## a free-standing (001) film of 6 cation layers cut from monoclinic (P21/c) Hf0.5Zr0.5O2, Hf and Zr in alternate planes, 2×1 cell, bare, doped with 1 Ge for Hf per 53 Å² cell, dopants in the outermost cation layer at the face with the lower vacuum level before doping
r2SCAN+rVV10 results
remark: not checked against measurements; includes a lasting rearrangement of the host
average effective coordination number (ECN) of germanium atoms: 3.9
average Ge bond length: 1.774 Å
average net Bader charge per Ge atom: 2.38 e
mean change in the vectors of bonds distant from the dopant sites: 0.02 Å